{"formula": "PdHfF₆", "sg": "No. 148", "xc": "HSE06", "theoretical band gap [eV]": 4.43}
{"formula": "Ti₃Sb₂", "sg": "No. 62", "xc": "r2SCAN", "formation energy per atom [eV atom⁻¹]": -0.54}
{"formula": "C₁₂H₁₂Br₂MnN₄O₂", "sg": "No. 15", "xc": "r2SCAN+rVV10", "energy separation to the next valence band of the same spin [eV]": 0.00}
{"formula": "ScPtCuSn", "sg": "No. 216", "xc": "r2SCAN", "reflectivity at 450 nm [%]": 41, "reflectivity at 550 nm [%]": 55, "reflectivity at 633 nm [%]": 66, "reflectivity at 650 nm [%]": 68}
{"formula": "Ni12Al3Sn", "sg": "P4/mmm", "xc": "r2SCAN", "ρλ product along the least favorable axis [×10⁻¹⁶ Ω m²]": 21.8, "transport spin polarization P_t [%]": 16}
{"formula": "Y₃Mg₂RhPt₂Zn", "sg": "No. 38", "xc": "r2SCAN", "shear modulus of elasticity [GPa]": 32.6, "Young's modulus [GPa]": 87.6, "Poisson's ratio σ": 0.34, "mass per unit volume [g cm⁻³]": 7.88, "bulk modulus (K) [GPa]": 93.7, "universal elastic anisotropy index": 0.49}
{"formula": "TlIn3F10", "sg": "Pmma", "xc": "r2SCAN shifted to the HSE06 gap", "long-wavelength index of refraction": 1.60, "electronic contribution to the dielectric constant": 2.55, "refractive index at 589 nm": 1.62, "birefringence Δn at long wavelengths": 0.002, "Δn at 589 nm": 0.001, "ν_d": 45}
{"formula": "LuMg₂Cr₃S₈", "sg": "No. 166", "xc": "r2SCAN", "average volume per atom [Å³/atom]": 19.9}
{"formula": "Y₂MgIn₃", "sg": "No. 69", "xc": "r2SCAN", "elastic modulus c44 [GPa]": 42.4, "elastic modulus c55 [GPa]": 48.5, "elastic modulus c66 [GPa]": 44.8}
{"formula": "Sr₂Rh₅InB₂", "sg": "No. 127", "xc": "r2SCAN", "closest Rh–B contact distance [Å]": 2.20, "closest Sr–B contact distance [Å]": 2.88, "closest Rh–In contact distance [Å]": 2.89}
{"formula": "Y₄InC₂S", "sg": "No. 187", "xc": "r2SCAN", "C_abs/V of a small sphere in water (400–700 nm) [μm²/μm³]": 20, "C_abs/V of a small sphere in water (700–1350 nm) [μm²/μm³]": 6.7}
{"formula": "Sc₄Ru₃Pt", "sg": "No. 166", "xc": "r2SCAN", "reflectivity at 450 nm [%]": 37, "reflectivity at 550 nm [%]": 46, "reflectivity at 633 nm [%]": 48, "reflectivity at 650 nm [%]": 50}
{"formula": "Al₂SeS₂", "sg": "No. 12", "xc": "r2SCAN+rVV10 shifted to the HSE06 gap", "index of refraction at 589 nm along a principal axis tilted 23° from a": 2.41, "refractive index for 589 nm light polarised parallel to the b-axis": 2.48, "589 nm refractive index for polarization 20° off the c-axis": 2.53}
{"formula": "ordered Sn₂Se₂.₅S₀.₅", "sg": "No. 12", "xc": "r2SCAN+rVV10", "elastic modulus c44 [GPa]": 20.0, "elastic modulus c55 [GPa]": 13.1, "elastic modulus c66 [GPa]": 23.3, "elastic modulus c15 [GPa]": -6.4, "elastic modulus c25 [GPa]": -8.1, "elastic modulus c35 [GPa]": -9.0}
{"formula": "Ti5ZnSb3", "sg": "P63/mcm", "xc": "r2SCAN", "V_zz(Zn) [×10²¹ V/m²]": -1.88, "zinc electric field gradient (EFG) asymmetry parameter": 0.00, "magnitude of the Zn quadrupole coupling constant [MHz]": 5.56, "highest Zn NQR frequency [MHz]": 1.67, "V_zz(Sb) [×10²¹ V/m²]": -6.84, "antimony electric field gradient (EFG) asymmetry parameter": 0.70}
{"formula": "Fr₂CrAs₂", "sg": "No. 72", "xc": "r2SCAN+rVV10", "electronic density of states at the Fermi level N(E_F) [per eV per atom]": 0.67}